Simulation summary

With r2SCAN meta-GGA, we obtain for AlAs (001) contacted by Rh2Si an interface energy of 0.85 J/m².

With r2SCAN meta-GGA, we obtain for the HfO2/largely disordered Ca3Ni interface (remark: a learned potential made the glass; this method failed its lab check) an effective work function of 3.412 eV.

Calculations on a film of TiN (001) on B-type pentoxide-structured Ta2O5 (111) with r²SCAN+rVV10 (remark: this method failed a lab check: a work of adhesion's change between two substrates) yield a work of separation of 1.34 J/m², a work of adhesion (at most twice the metal's surface energy) of 1.34 J/m² and a contact angle of 104 degrees.

With r2SCAN meta-GGA, we obtain for Ge (110) contacted by MoNi4 an interface energy of 0.52 J/m².

Calculations on the interface of AlGaAs (Al fraction 0.5) with AlAsP (P fraction 0.1875), coherently strained to (001)-oriented GaAs with HSE06 with spin–orbit coupling yield an electron barrier from the first layer into the second of -0.360 eV, a hole barrier from the first layer into the second of 0.363 eV, a computed first layer's gap of 1.956 eV and a computed second layer's gap of 1.959 eV.

Calculations on C2/c Nb2O5(111) on P21/m Zn3Mo2O9(10-2) with r²SCAN+rVV10 with HSE06 band edges yield a valence offset (film less substrate) of -0.81 eV and a conduction offset (film less substrate) of -1.11 eV.

Calculations on LaRh2 (100) on top of Ir3Si4 (100) with r²SCAN+rVV10 yield a work of separation of 4.13 J/m², a shortest distance across of 2.26 Å and a contact potential of -0.68 eV.

With r2SCAN meta-GGA, we obtain for SiGe (110) contacted by MgPd an interface energy of 0.58 J/m².

Calculations on TaSi2 on Si(110), with segregated Hf with r²SCAN with HSE06 band edges (remark: this method failed its lab check) yield an electron barrier of 0.50 eV and a hole barrier of 0.62 eV.

Calculations on NbAu2 (11-20) on top of Cu3TaSe4 (100) with r²SCAN+rVV10 yield a shortest distance across of 2.60 Å and an interface dipole of 0.64 eV.

Calculations on CdGeAs2 (100) on top of Mg3NF3 (100) with r²SCAN+rVV10 yield a work of separation of 0.88 J/m², a shortest distance across of 1.93 Å and an interface dipole of 1.55 eV.

With r²SCAN+rVV10 with HSE06 band edges, we obtain for a film of ZrRu (111) on Te2O5 (100) (remark: this method failed a lab check: a barrier's change between two metals on one substrate) an electron barrier of -0.29 eV and a hole barrier of 3.62 eV.